crystal & space group & system & theory & remark & result & observed \\
\hline
rhombohedral Sn2Pb2MgS5 & R3m & - & OFR2 & - & density of states within about 0.2 eV of the Fermi energy 0.018 states/eV per atom & - \\
hexagonal GaKSi & P63/mmc & - & DFT-HSE06 & - & formation energy per atom -0.12 eV per atom & - \\
Cu2MgGeTe4 & I-42m & - & DFT-PBEsol & - & formation energy per atom -0.23 eV per atom & - \\
tetragonal HfSiO4 & I41/amd & -3% [110] uniaxial strain, lateral dimensions fixed & DFT-PBEsol & - & strain-induced change in total energy 9.512 meV atom⁻¹; uniaxial stress (tension positive) -9.671 GPa & - \\
orthorhombic PtCs2Cl2Br2 & Pmm2 & -1% biaxial strain parallel to (001) & HISS & without LO-TO splitting & highest phonon wavenumber at q = 0 (without LO–TO splitting) 317 cm^-1 & - \\
tetragonal Sn8Au2PdNi & I4/mmm & - & DFT (LDA) & - & density of states within about 0.4 eV of the Fermi energy 0.463 states/eV per atom & - \\
tetragonal Rh4Ti & I4/m & - & DFT-r2SCAN & - & formation energy per atom -0.47 eV per atom & - \\
monoclinic Al2CaO4 & P21/m & - & vdW-DF & - & formation energy per atom -3.34 eV per atom & Al2CaO4 (monoclinic, P21/c): formation enthalpy -2323 kJ/mol, or -3.439 eV/atom \\
trigonal SnHf2SSe5 & P3m1 & +2.4% [11-20] uniaxial strain, lateral dimensions fixed & PET-OMAD-S+D3(BJ) (machine-learned potential) & - & minimum optical phonon frequency ω_min at the Γ point (imaginary modes negative) 23.59 cm^-1 & - \\
triclinic PbRbSbBr5Cl & P1 & - & DFT-PBEsol & - & formation energy per atom -1.13 eV per atom & - \\
tetragonal AuTa & P4/nmm & superlattice with 4/4 periodicity & DFT-PBEsol & - & electron-phonon resistivity at 300 K 25.4 μΩ·cm & - \\
tetragonal InCuPt2 & I4/mmm & - & PET-OMAD-S (machine-learned potential) & - & formation energy per atom -0.37 eV per atom & - \\